Calculated properties

Compound; Space group; Case; Method; Electron work function [eV]
Zr5Sn3; P63/mcm; (10-10) surface; DFT-PBEsol; 4.36
EuPdHg2(010); Cmcm; -; r2SCAN+rVV10; 3.09
Ta4NiGa(221); P4/mcc; spin-unpolarized; DFT (r2SCAN); 4.26
Ti3SbN(310); Pm-3m; -; DFT (r2SCAN); 3.52
Ta5GaB2(102); I4/mcm; -; DFT (r2SCAN); 4.26
Pt6Si5(100); P21/m; -; DFT (r2SCAN); 4.60
ThAu2In; Fm-3m; (211) surface; DFT (r2SCAN); 3.74
V5Pt(11-2); C2/m; -; DFT (r2SCAN); 4.62